Computed values

[rev-vdW-DF2//r2SCAN+rVV10] H-saturated 4H-SiC(0001), neutral S atom on C's site, 0.98 nm² cell (remark: r2SCAN+rVV10 missed its lab check): 6th-to-2nd-layer segregation energy, negative when segregation is favoured = -0.58 eV, segregation energy from the sixth to the fourth atomic layer, negative if favourable = -0.12 eV
[RPBE//r2SCAN+rVV10] clean GaN(0001)-(2×2) surface with Ga adatoms, neutral As atom on N's site, 1.05 nm² cell (remark: r2SCAN+rVV10 missed its lab check): 6th-to-2nd-layer segregation energy, negative when segregation is favoured = -1.65 eV
[rev-vdW-DF2//r2SCAN+rVV10] H-covered (0001) surface of GaN, neutral C atom on N's site, H on three top atoms in four, 1.05 nm² cell (remark: r2SCAN+rVV10 missed its lab check; the polar slab has an unscreened field): 6th-to-2nd-layer segregation energy, negative when segregation is favoured = -0.24 eV, segregation energy from the sixth to the fourth atomic layer, negative if favourable = -0.09 eV
[r2SCAN+rVV10] (0001)-oriented 4H-SiC with its surface capped by H atoms, neutral O atom on C's site, 0.98 nm² cell (remark: this method missed its lab check; includes a rearrangement of the surface): segregation energy from the sixth atomic layer to the second atomic layer (negative if favourable) = -0.82 eV, segregation energy from the sixth atomic layer to the fourth atomic layer (negative if favourable) = -0.14 eV